Within PBE0, In$_{4}$Te$_{2}$SeS (P3m1, no. 156) (-4.5% biaxial strain in (0001), no Poisson relaxation) is found to have a calculated band-gap energy of 1.6 eV.
Within optB88-vdW, platinum molybdenum sulfide (PtMoS$_{4}$) (P$\bar{3}$m1, no. 164) (using the PtMoSe$_{4}$ cell parameters) is found to have a calculated band-gap energy of 0.0 eV.
ruthenium nickel nitride (RuNi$_{3}$N) (C2/m, no. 12) was studied in GGA-PBE, where its calculated band-gap energy equals 0.0 eV.
PbZr$_{3}$O$_{4}$Cl$_{6}$ (Fm$\bar{3}$m, no. 225) (12 GPa) was studied in r²SCAN+rVV10, where its calculated band-gap energy equals 2.1 eV.
barium cerium zirconium oxide (Ba$_{2}$CeZrO$_{6}$) (P4/mmm, no. 123) was studied in r2SCAN meta-GGA, where its calculated band-gap energy equals 2.7 eV.
Experimentally, SiC (4H, P63mc) has a band gap of 3.27 eV (298 K). 19H-silicon carbide was studied in mBJ, where its calculated band-gap energy equals 2.9 eV.
Within HSE06 hybrid DFT, LaBiAl2O6 (R32) is found to have a calculated band-gap energy of 3.8 eV.
As measured, unstrained MgTe (β, wurtzite, P63mc) has a band gap of 3.49 eV (direct). wurtzite MgTe (P63mc) (+2.4% biaxial strain in the (11-20) plane, other dimensions held) was studied in HSE06@PBE, where its calculated band-gap energy equals 2.8 eV.